DFT results

V_O with added N near the a-HfO₂/a-In₂O₃ interface, in the amorphous HfO₂, 5.4 Å away from interface 1
functional: HISS
remark: one site in one model; includes a wider rearrangement of the stack; the same calculation in HSE06 missed its lab check
transition level above valence band of amorphous In2O3 (+3/+1): 2.03 eV
transition level above valence band of amorphous In2O3 (+1/-1): 2.36 eV